formula, space group, case, method, remark, result
LiLa2NbO6, P21/c, -, GGA-PBEsol, doubtful, harmonic mean of the directional hole effective masses 2.369 m0
C11H8BrN3O, P-1, -, rVV10, doubtful, harmonic mean of the directional hole effective masses 2.432 m0
Cd2GeSe4, I-42m, -, vdW-DF-cx, -, harmonic mean of the directional hole effective masses 0.750 m0
CsBe4As3, P4/mmm, -, LDA (VWN), -, harmonic mean of the directional hole effective masses 0.257 m0
Na5H4F, R-3m, -1% biaxial strain in the (0001) plane, vdW-DF, -, harmonic mean of the directional hole effective masses 2.453 m0; strain energy 0.581 meV/atom; average in-plane stress (tensile positive) -0.669 GPa
sodium hexafluoroantimonate, Fm-3m, -, r2SCAN+SOC, doubtful, harmonic mean of the directional hole effective masses 4.839 m0
TiPdGe, F-43m, -, r²SCAN, -, harmonic mean of the directional hole effective masses 0.769 m0; energy difference ΔE with respect to the Pnma phase 64.96 meV/atom
Li2MgBeN2, R3m, -, r²SCAN, -, harmonic mean of the directional hole effective masses 0.770 m0
Ca2Al2Se3Te2, P-3m1, -, r2SCAN+D3(BJ), -, harmonic mean of the directional hole effective masses 0.639 m0
C10H8N2S2, P21/c, at 1 GPa, rVV10, -, harmonic mean of the directional hole effective masses 1.153 m0
Ba2AgSbO6, I4/m, +2.4% uniaxial strain along [001], HSE, doubtful: two programs disagree under PBEsol, harmonic mean of the directional hole effective masses 2.378 m0
Zr3Pt2NiSi3, Imm2, on the lattice of Ti3Pt2NiSi3, r²SCAN, -, harmonic mean of the directional hole effective masses 1.131 m0
ordered AlAs0.75Sb0.25, R3m, -2% uniaxial strain along [0001], GGA-PBEsol, -, "harmonic mean of the directional hole effective masses 0.256 m0; strain energy 3.578 meV/atom; σ (uniaxial, tension positive) -2.301 GPa"
Hf2Sn3S4Se6, P3m1, -, r2SCAN+rVV10, -, harmonic mean of the directional hole effective masses 0.296 m0
SrBa2Te3, P-3m1, -, LDA (VWN), -, harmonic mean of the directional hole effective masses 0.362 m0
C7H7IO4, P-1, -, rVV10, doubtful, harmonic mean of the directional hole effective masses 1.730 m0